Computed values

Al₂AsBi (#122)
functional: r2SCAN+rVV10
cell volume per atom: 26.8 Å^3/atom